Calculated properties

InSb-I by SevenNet-l3i5 (machine-learned potential) => E_f -0.11 eV/atom; vs measured: formation enthalpy -29.3 kJ/mol (zincblende, 298 K)